DFT results

With r2SCAN+rVV10, we obtain for α-quartz SiO₂(0001) after exchange of 1.4 O/nm² for Cl at a Cl:O ratio of 2:1, starting from the bare siloxane termination (1.44 nm^2 surface supercell) (remark: a rebuilt layer, which a real surface needn't reach; from a provisional projection) a mean ICOHP of the intact back bonds to O before the modification (surface Si bonded to 1 Cl of the added atoms) of -9.13 eV and a mean ICOHP of the intact back bonds to O after the modification (surface Si bonded to 1 Cl of the added atoms) of -8.84 eV.

With RPBE, we obtain for Mn substituting for Ti at the (113) twin boundary in C54 TiSi2 (one solute atom per 0.72 nm², with a the shortest axis and c the longest) (remark: not checked against measurements; the fracture surfaces are metastable) a Rice-Wang change in the work of separation per solute atom (negative if embrittling) (solute at its most stable site on either fracture surface) of 0.16 eV.